Simulation summary

1. famatinite-type Cu3AsSe4, shear strain of +5.4% between the [100] and [001] directions: mBEEF theoretical electronic band gap 0.00 eV [observed: unstrained Cu3AsSe4 (I-42m): band gap 0.88 eV (298 K)]
2. K2TaNbO6 (Cm): evGW0@r²SCAN theoretical electronic band gap 3.76 eV [observed: KTa0.5Nb0.5O3 (alloy): band gap 3.6 eV]
3. GaBN2 (P3m1), +2% biaxial strain in the (0001) plane: DFT-HSE06 theoretical electronic band gap 4.79 eV
4. barium bismuth aluminum sulfide (BaBiAlS4) (C2/m, no. 12): DFT-HSE06 theoretical electronic band gap 2.34 eV